Computed values

| Crystal | Case | Method | Remark | Shortest interatomic distance across the vacancy (O–Zr) [Å] |
|---|---|---|---|---|
| a Ti vacancy in a stack of orthorhombic Hf0.5Zr0.5O2 between TiN(111) electrodes | in the electrode's outer plane at interface 1, at a site bonded to 3 N + 1 O + 1 Zr, 6.3×10¹³ per cm² | r2SCAN meta-GGA | one site in one model; the defect moves or rebonds away from this site; includes another atom's leaving its site | 2.35 |